- α-GeTe, hole trapped by its own lattice distortion: r2SCAN+rVV10 (remark: no self-trapped carrier was found) self-trapping energy 0.00 eV
- zinc blende ZnS, Cl_S–V_S complex: hybrid DFT (HSE06) total spin moment for q = +3 0 Bohr magnetons, total spin moment for q = +1 0 Bohr magnetons
- Cu2HgGeTe2Se2 (C2), Sb on Ge's site: hybrid DFT (HSE06) (+1/0) charge transition level above the VBM 0.42 eV, (+1/0) charge transition level below the CBM 0.00 eV
- InAlN2 (Pmc2_1, orthorhombic), hole trapped by its own lattice distortion: DFT (r2SCAN) (remark: no self-trapped carrier was found) self-trapping energy 0.00 eV
- MgO, Al_Mg–Sc_Mg complex: PBE0 (+2/+1) charge transition level above the VBM 6.15 eV
- Ti6Ni16Si7 G-phase, dilute P impurity: DFT (r2SCAN) (remark: it replaces Si) enthalpy of solution at saturation -0.10 eV, misfit volume ΔV -1.7 Å³ per solute atom
- orthorhombic ZnSb, point defect C_Sb, in the growth that favours it most: r2SCAN with HSE06 band edges formation energy E_f of the defect with charge 0 for a Fermi level at the top of the valence band 3.23 eV, formation energy E_f of the defect with charge -1 for a Fermi level at the top of the valence band 3.23 eV
- MgAgSb (I-4c2), interstitial Ag: r2SCAN with HSE06 band edges (+1/0) charge transition level above the VBM 0.29 eV, (+1/0) charge transition level below the CBM 0.00 eV
- Y2(CN2)3 (R-3c), (11-20) surface, ending in CN4 over 2 C, from the bulk band edges: hybrid DFT (HSE06) electron affinity (EA) 2.34 eV
- Li4NpO5 (I4/m, tetragonal), (101) face, terminated by O over Li, O and Np, from the bulk band edges: hybrid DFT (HSE06) electron affinity (EA) 2.46 eV
- 2H-MoS2 (P63/mmc), C on S's site next to Nb on Mo's site: DFT (r2SCAN) (-1/-2) charge transition level above the VBM 0.88 eV
- monoclinic HfO2, Mg_Hf–Ti_Hf complex: hybrid DFT (HSE06) (remark: Mg_Hf–Ti_Hf(-4) may not be converged) pair binding energy for n-type limit, EF = Ec (positive means attraction) -0.69 eV
- MgZn3S4 (P-43m), (110) surface, ending in Zn2S2 over MgZnS2, from the bulk band edges: hybrid DFT (HSE06) electron affinity (EA) 3.50 eV
- Rb2HgSnTe4 (I-42m, tetragonal), (100) face, terminated by 2 Te over Rb2HgSn: r2SCAN+rVV10 surface energy γ 0.31 J m⁻²
- alpha-BaZn2As2, point defect Zn_As, site 4c at 0.48 0.25 0.66: r2SCAN with HSE06 band edges (remark: further charges may be stable) number of unpaired electrons (q = 0) 1, number of unpaired electrons (q = -1) 0.00
- Ti3SiN (Cmcm, orthorhombic), dilute point defect O_N: DFT (r2SCAN) enthalpy of solution at saturation -0.05 eV, misfit volume ΔV -0.7 Å³ per solute atom
- Be2SnSiP4 (I-4, tetragonal), (101) face, terminated by Be over P and Sn, from the bulk band edges: hybrid DFT (HSE06) VBM depth below vacuum 5.58 eV
- orthorhombic LaInO3 (Pnma), In on La's site: r2SCAN with HSE06 band edges ZPL (h⁺ capture at q = -2) 3.39 eV, E_rel (h⁺ capture at q = -2) 0.97 eV, average phonon energy for hole capture in charge state -2 48 meV, lower bound on the HR factor for hole capture at charge -2 20.0, classical nonradiative hole-trapping barrier (defect charge -2 before capture) 1.51 eV, luminescence peak if a centre of charge -2 captures a hole radiatively 2.42 eV
- PrMn4Al8 (I4/mmm, tetragonal), (101) face, terminated by a half layer of Al over Al and Mn2Al2 and, on the other side, terminated by a half layer of Al over PrMn2Al2: DFT (r2SCAN) γ_avg 1.51 J m⁻², average of the principal surface stresses (mean of both faces, tension positive) 0.3 N/m
- La5Si2P2 (Cmce, orthorhombic), (001) face, terminated by 2 La over Si: r2SCAN+rVV10 vacuum work function 2.52 eV
- Au2Ga2Sn (P6_3/mmc, hexagonal), (10-11) face, terminated by GaSn over Au: DFT (r2SCAN) vacuum work function 4.34 eV
- AlN, Ga_Al–S_N complex: PBE0 pair binding energy for Ga_Al^{×} + S_N^{•} ⇌ (Ga_Al–S_N)^{•} (positive means attraction) 0.13 eV, pair binding energy for Ga_Al^{×} + S_N^{×} ⇌ (Ga_Al–S_N)^{×} (positive means attraction) 0.24 eV
- Cu3Nb2O8 (P-1, triclinic), one copper and one niobium atom with their lattice sites swapped, charge: 0: DFT (r2SCAN) ΔE for site exchange of a nearby atom pair 1.87 eV
- 3R-AgRhO2, (0001) face, terminated by O over Rh, from the bulk band edges: hybrid DFT (HSE06) VBM depth below vacuum 8.18 eV